Calculated properties

With DFT (PBEsol), we obtain for the band of the rock of CH3 bonded to Si (mixed with the antisymmetric Si-C stretch of CH3 bonded to Si; the 2nd highest in wavenumber of 3 such; 2 modes per cell) at the reacting site before the step O-SiMe3* + ZnEt2 → O-ZnEt* + SiMe3Et (earlier: SiMe3(NMe2) binds at O-H and loses NMe2 as HNMe2) on α-cristobalite SiO2(101) with 4.9 single silanols per nm² (1.6 nm² cell) (remark: not checked against measurements; rough, from few k-points) an in-plane infrared intensity I_x + I_y per cell of 97 km/mol.